Calculated properties

Crystal  Functional  Remark  log10 of the forward rate constant in s⁻¹ at 200 °C  log10 of the forward rate constant in s⁻¹ at 300 °C  log10 of the forward rate constant in s⁻¹ at 400 °C  log10(k_rev/s⁻¹) at 300 °C, per site at unit coverages  log10 of the reaction probability per incident gas molecule at 300 °C
ligand dissociation Al(N(CH₃)₂)2F(ad) → Al(N(CH₃)₂)F(ad) + N(CH₃)₂(ad) on Al₃Ti(110) (Al-terminated)  harmonic transition-state theory on rev-vdW-DF2  this method missed its lab check on barriers  3.9  5.6  6.8  5.9  0.0